First-principles data

* Co7Fe (P4/mmm, no. 123): r2SCAN meta-GGA density of states N(E) averaged over approximately E_F ± 0.2 eV 0.668 states/eV per atom, spin polarisation near the Fermi level -64.03 %, maximum site-projected spin moment 2.814 Bohr magnetons
* Ni2ReSn (Fm-3m): DFT (PBE) density of states N(E) averaged over approximately E_F ± 0.2 eV 0.975 states/eV per atom, average electron speed at the Fermi level 2.444 10⁵ m/s, spin polarisation near the Fermi level -9.52 %, maximum site-projected spin moment 1.099 Bohr magnetons
* fluorite-type PtSn2 (Fm-3m, no. 225): r2SCAN meta-GGA density of states N(E) averaged over approximately E_F ± 0.2 eV 0.317 states/eV per atom, average electron speed at the Fermi level 9.339 10⁵ m/s
* orthorhombic palladium monosilicide, +1.5% biaxial strain in the (001) plane: RPBE density of states N(E) averaged over approximately E_F ± 0.2 eV 0.291 states/eV per atom
* Ag3RhSn4 (P2/m, no. 10): DFT (PBEsol) density of states N(E) averaged over approximately E_F ± 0.2 eV 0.426 states/eV per atom
* Ag3Cd2In3 (P-6m2, no. 187): TPSS density of states N(E) averaged over approximately E_F ± 0.2 eV 0.309 states/eV per atom
* Mo2NbP4Ta (P3m1, no. 156), +5.4% shear strain between [1-100] and [0001]: DFT (PBE) density of states N(E) averaged over approximately E_F ± 0.2 eV 0.460 states/eV per atom, total energy per atom referenced to zero strain 24.79 meV/atom, shear stress τ 9.577 GPa
* ZrMoN2 (P-6m2), +0.5% biaxial strain in the (0001) plane: DFT (PBE) density of states N(E) averaged over approximately E_F ± 0.2 eV 0.537 states/eV per atom, average electron speed at the Fermi level 2.714 10⁵ m/s